[GGA-PBEsol] CsAgO (I4/mmm, tetragonal), on the lattice of CsAuO: GH = 9.13 GPa, VRH-averaged elastic modulus E = 24.41 GPa, single-crystal elastic constant C11 = 41.82 GPa, single-crystal elastic constant C12 = 17.94 GPa, single-crystal elastic constant C13 = 14.48 GPa